DFT results

compound; space group; theory; gap slope with pressure [meV/GPa]; calculated gap slope with log volume [eV]; calculated least direct gap slope with log volume [eV]; log moment slope with log volume; hydrostatic bulk modulus [GPa]
C13H14Cl2CoN2; Imm2; r2SCAN+rVV10; -96.8; 1.46; 0.88; 0.03; 15.1